Compound  Space group  Theory  Result  experiment
AlLiCs2F6  Fm-3m, #225  r2SCAN, of the electrons alone, at long wavelengths  refractive index 1.502; birefringence 0.000  -
rhombohedral barium titanate  -  r2SCAN, of the electrons alone  refractive index 2.292; birefringence 0.109  BaTiO3 (P4mm): refractive index = 2.365 (at 546 nm); BaTiO3 (tetragonal, P4mm): size of the birefringence = 0.055 (single crystal, 298 K, negative, n_c - n_a = -0.055)
AlAcSrO4  C2/m, #12  r2SCAN, of the electrons alone, at long wavelengths  refractive index 1.964; birefringence 0.018  -
sodium orthovanadate  P-43m, #215  r2SCAN, of the electrons alone, at long wavelengths  refractive index 1.602; birefringence 0.000  -
NaBO2  R-3c  r2SCAN, of the electrons alone, at long wavelengths  refractive index 1.358; birefringence 0.118  -
Ga3Na4Ge3O12Cl sodalite  -  r2SCAN, of the electrons alone, at long wavelengths  refractive index 1.582; birefringence 0.000  -
dysprosium borate  P2_12_12_1, #19  r2SCAN, of the electrons alone, at long wavelengths  refractive index 1.800; birefringence 0.067  -
magnesium indium selenide  P-42m, #111  r2SCAN, of the electrons alone, at long wavelengths  refractive index 2.439; birefringence 0.079  -
strontium stannate  Imma, #74  r2SCAN, of the electrons alone, at long wavelengths  refractive index 1.992; birefringence 0.018  -
TiPtCa2O6  P2_1/c, #14  r2SCAN, of the electrons alone, at long wavelengths  refractive index 2.671; birefringence 0.167  -
KCO5N  P1, #1  r2SCAN, of the electrons alone, at long wavelengths  refractive index 1.406; birefringence 0.167  -
Zr5F16  P4/nnc  r2SCAN, of the electrons alone, at long wavelengths  refractive index 2.086; birefringence 0.677  -
TlRbI4  I4mm, #107  r2SCAN, of the electrons alone  refractive index 2.254  -
tellurium dioxide  C2/c, #15  PBEsol, of the electrons alone  refractive index 2.189; birefringence 0.407  TeO2 (P41212): refractive index = 2.27 (at 633 nm); TeO2 (tellurite, Pbca): size of the birefringence = 0.35 (single crystal, at 671 nm)
alpha-zinc silicate  -  r2SCAN, of the electrons alone, at long wavelengths  refractive index 1.725; birefringence 0.030  refractive index = 1.691 (willemite, at 589 nm), size of the birefringence = 0.03 (willemite, at 589 nm)
β-zinc molybdate  -  r2SCAN, of the electrons alone, at long wavelengths  refractive index 2.340; birefringence 0.237  -
Zn2Si2O11P2  P1, #1  r2SCAN, of the electrons alone, at long wavelengths  refractive index 1.594; birefringence 0.027  -
CaZrO3  R3c  r2SCAN, of the electrons alone, at long wavelengths  refractive index 2.034; birefringence 0.040  CaZrO3 (orthorhombic perovskite, Pnma): refractive index = 2.05 (at 589 nm, least principal value)
ThHf(CN2)N2  Cmcm  r2SCAN, of the electrons alone, at long wavelengths  refractive index 2.469; birefringence 0.665  -
LuCs3F6  Fm-3m, #225  r2SCAN, of the electrons alone, at long wavelengths  refractive index 1.465; birefringence 0.000  -
BiNa6TeF  Cmcm, #63  r2SCAN, of the electrons alone, at long wavelengths  refractive index 2.442; birefringence 0.008  -
cubic perovskite cesium strontium fluoride  -  r2SCAN, of the electrons alone, at long wavelengths  refractive index 1.471; birefringence 0.000  -
KCaBO3  C2/m  r2SCAN, of the electrons alone, at long wavelengths  refractive index 1.657; birefringence 0.061  -
CaNbO4H  Pca2_1, #29  r2SCAN, of the electrons alone, at long wavelengths  refractive index 2.026; birefringence 0.116  -
ferruccite (NaBF4)  Cmcm  PBEsol, of the electrons alone, at long wavelengths  refractive index 1.335; birefringence 0.009  refractive index = 1.301 (at 589 nm, middle principal value)
LuRb2CsF6  P2_1/c, #14  r2SCAN, of the electrons alone, at long wavelengths  refractive index 1.442; birefringence 0.001  -
PdSeS  Cc, #9  r2SCAN, of the electrons alone  refractive index 4.395; birefringence 0.825  -
Cs10Zr5AsF27  Cm  r2SCAN, of the electrons alone, at long wavelengths  refractive index 1.642; birefringence 0.253  -
lanthanum tantalum oxynitride  Pmc2_1, #26  r2SCAN, of the electrons alone, at long wavelengths  refractive index 2.915; birefringence 0.359  -
BiRbSbF7  Pmn2_1, #31  r2SCAN, of the electrons alone, at long wavelengths  refractive index 1.617; birefringence 0.092  -
monoclinic nickel diphosphide  -  r2SCAN, of the electrons alone, at long wavelengths  refractive index 4.670; birefringence 0.995  -
lithium hafnate  C2/c, #15  r2SCAN, of the electrons alone  refractive index 1.928; birefringence 0.127  -